Computed values

DFT (r2SCAN) gives SrCaMg intermetallic (P-1, No. 2) a cell parameter a of 4.267 angstrom, a lattice parameter b of 7.188 angstrom, a unit cell dimension c of 8.721 angstrom, a density of 2.063 g cm⁻³, a mean nearest-neighbour (NN) spacing of 3.428 angstrom and a mean nearest-neighbour (NN) distance of magnesium for a coordination number of 8 of 3.539 angstrom.

GAM gives Cs4CrTe4 (I-42m) (remark: doubtful: it includes the strain energy of another functional's geometry) a ΔE<sub>f</sub> of -0.6 eV/atom.

r²SCAN+SOC predicts that v<sub>In</sub><sup>×</sup> (site 5 of 7) in In<sub>7</sub>N<sub>2</sub>P<sub>2</sub>Sb<sub>3</sub> (R3m, No. 160) (42-atom cell) has a N(E) within ~0.4 eV of E<sub>F</sub> of 0.242 states/eV per atom.

PBEsol+DMFT predicts that Au substituting for Co in Sc2Ru3Co (R-3m) (1 in 4) has a long-time d-shell moment in the paramagnet (maximum over sites) of 0.339 μ_B and a highest instantaneous on-site magnetic moment of the d electrons of 1.538 μ_B.

SOGGA predicts that the (010) surface plane of YPt<sub>2</sub>In intermetallic (P2<sub>1</sub>/m, No. 11) (8.7 Å film) has a work function Φ of 4.1 eV.

DFT (r2SCAN) gives Va<sub>O</sub><sup>×</sup> (next to 4 Y) in Y<sub>6</sub>VO<sub>12</sub> (yttrium vanadium oxide) (R-3, No. 148) (38-atom cell, from the pure elements) (remark: doubtful: the cell isn't fully relaxed) a defect formation enthalpy ΔH<sub>f</sub> of -0.1 eV.

r²SCAN+D3(BJ) gives Y<sub>2</sub>OBr<sub>2</sub> (C2/m, No. 12) a mean nearest-neighbour (NN) distance of bromine for a coordination number of 3 of 2.918 angstrom.

DFT (LDA) gives a (101)-oriented slab of CaCoSb<sub>2</sub> (calcium cobalt antimonide) (about 8 Å thick (on the ordered crystal's own axes), with Sn for the outermost Sb) a computed bandgap energy of 0.0 eV.

SOGGA predicts that the (11-20) surface of Sc2C (P-3m1) (9.9 Å film) (remark: doubtful: it includes the strain energy of another functional's geometry) has a specific surface energy of 1.8 J/m².

hybrid DFT (HSE06) predicts that the (100) surface of TiAl3N4 (I4/mmm) (8.2 Å film) has a work function Φ of 1.9 eV.

PET-OMat-S (machine-learned potential) predicts that the (100) surface plane of WPd<sub>8</sub> intermetallic (I4/mmm, No. 139) (8.2 Å film) has a specific surface energy of 1.7 J/m².

DFT (r2SCAN) predicts that the (010) surface plane of AuGaSe<sub>2</sub> (gold gallium selenide) (Pna2<sub>1</sub>, No. 33) (4.3 Å film) has an ionization potential (IP) of 6.0 eV.

HSE06+D3(BJ) gives Te<sub>S</sub> (next to 2 Sn and 1 Zr) in ZrTiSn<sub>2</sub>S<sub>8</sub> (zirconium titanium tin sulfide) (P2/m, No. 10) (1 in 16) a N(E) within ~0.4 eV of E<sub>F</sub> of 0.095 states/eV per atom.

r²SCAN+rVV10 predicts that a nanosheet of SnTe (tin telluride) (Pnma, No. 62) (2 layers) has a mean nearest-neighbour (NN) spacing of 2.950 angstrom, a thickness d from the bottommost to the topmost atom of 9.512 angstrom and a mean interlayer distance of 6.371 angstrom.

DFT-PBEsol gives Fe<sub>Ni</sub><sup>×</sup> (site 1 of 2) in FeCo<sub>8</sub>Ni<sub>3</sub> intermetallic (P-31m, No. 162) (36-atom cell, from the pure elements) a defect formation enthalpy ΔH<sub>f</sub> of -0.1 eV.

r²SCAN+rVV10 gives the (100) surface of Al5P4Sb (I-4) (8.8 Å film) (remark: doubtful: it includes the strain energy of another functional's geometry) a specific surface energy of 1.8 J/m².

DFT-PBEsol gives v<sub>Cu</sub><sup>×</sup> in LaNi<sub>4</sub>Cu intermetallic (P-6m2, No. 187) (36-atom cell) a N(E) within ~0.4 eV of E<sub>F</sub> of 1.037 states/eV per atom, a degree of spin polarisation around E<sub>F</sub> of -15.10 % and a maximum local spin moment of 0.171 μ_B.

MACE-MPA-0 (machine-learned potential) predicts that Hg<sub>8</sub>Se<sub>3</sub>STe<sub>4</sub> (C2, No. 5) has a ΔE<sub>f</sub> of -0.2 eV/atom.

HSE06+D3(BJ) gives Br<sub>S</sub> (3-fold site) in Bi<sub>4</sub>As<sub>2</sub>S<sub>3</sub> (P-3m1, No. 164) (1 in 12) a computed largest spacing between adjacent energy levels near the Fermi level of 0.788 eV and a computed HOMO-LUMO gap of 0.000 eV.

DFT-PBEsol gives Zr<sub>2</sub>AuC (zirconium gold carbide) (Cmcm, No. 63) a computed bandgap energy of 0.0 eV.

HSEsol gives Ca<sub>V</sub> in A15 V<sub>3</sub>Pd (Pm-3n, No. 223) (1 in 24) a N(E) within ~0.4 eV of E<sub>F</sub> of 0.770 states/eV per atom.

DFT-PBEsol gives BaCaPdO<sub>3</sub> (barium calcium palladium oxide) (C2/c, No. 15) a ΔE<sub>f</sub> of -2.1 eV/atom.

DFT (r2SCAN) gives the (10-11) surface plane of Ca<sub>5</sub>Pb<sub>3</sub> intermetallic (P6<sub>3</sub>/mcm, No. 193) (7.8 Å film) a specific surface energy of 0.7 J/m².

hybrid DFT (HSE06) predicts that Cr<sub>Mo</sub> in W<sub>2</sub>MoTe<sub>6</sub> (tungsten molybdenum telluride) (P-6m2, No. 187) (1 in 4) (remark: doubtful: it includes the strain energy of another functional's geometry) has a substitution energy E<sub>sub</sub> of 2.0 eV.